Simulation summary

ScSbO4 (P21/c), (001) surface plane, 7.9-Å-thick slab by DFT-PBEsol => E_vac − E_VBM 6.8 eV
Mg2PbS3, (11-20)-oriented film, slab thickness of about 8 Å, surface indexed in the ordered cell by DFT-HSE06 => E_vac − E_VBM 5.2 eV
ZnGaAsS (R3m), (11-20) surface plane, 5.9-Å-thick slab by r2SCAN+D3(BJ) => E_vac − E_VBM 5.7 eV
Pb2Sn2SeTe3 (C2/m), (010) surface plane, 4.4-Å-thick slab by HISS => E_vac − E_VBM 5.0 eV